Compound	System	Functional	Remark	Barrier height from the separately adsorbed reactants [eV]
the reaction IrCp(CO)2* + H* → Ir(CO)2* + CpH* on Ir(211) precovered with 5.5 H per nm²	1.82 nm² cell	optB88-vdW//rev-vdW-DF2	the same calculation in rev-vdW-DF2 missed its lab check on clean surfaces' barriers; an adsorbate's ring lies on the surface, and has nearly left its metal; the barrier may be too low, as DFT didn't follow the whole path; only an estimate, as no saddle converged	1.02
the reaction Ru(CH2CHCHCH2)(PhEt)* + O* → Ru(CH2CHCHCH2)* + cyclo[C(CH2CH3)CH(O)CHCHCHCH]* on Ru(10-15) precovered with 5.9 O per nm²	1.69 nm² cell, PhEt: ethylbenzene	optB88-vdW//rev-vdW-DF2	the same calculation in rev-vdW-DF2 missed its lab check on clean surfaces' barriers; the layer rearranges into a higher form than its reference, and a lower one may exist; the search may have missed a lower arrangement of the layer; only an estimate, as no saddle converged	1.31
reaction MoH2Cp2* + O* → MoH2(Cp)* + cyclo[CH(O)CHCHCHCH]* on Mo(111)	-	r2SCAN+rVV10//rev-vdW-DF2	the same calculation in rev-vdW-DF2 missed its lab check; an adsorbate's ring lies on the surface, and has nearly left its metal; the barrier may be far too high, as the path may not begin at the reactant's lowest pose; DFT didn't follow the whole path	2.41
surface reaction AlI2* + CuI* → AlI3* + Cu* on an Al/Cu-terminated θ-CuAl2(101) slab	-	rev-vdW-DF2	this method missed its lab check; a lower path, on which other bonds change too, may exist; only an estimate, as no saddle converged	0.38
reaction Rh(acac)(cod)* + O* → Rh(cod)* + CH3C(O)2CHC(CH3)O* on Rh(211)	acac: acetylacetonate, cod: 1,5-cyclooctadiene	RPBE//rev-vdW-DF2	the path may rise further; a lower path, on which other bonds change too, may exist; the barrier may be far too high, as the path may not begin at the reactant's lowest pose; only an estimate, as no saddle converged	1.37
reaction NiCl2* + Si* → NiCl* + SiCl* on Ni/Si-terminated NiSi(111) precovered with 2.6 Si per nm²	in-plane cell area 1.16 nm²	optB88-vdW//rev-vdW-DF2	the same calculation in rev-vdW-DF2 missed its lab check on clean surfaces' barriers; it may split as it lands	0.42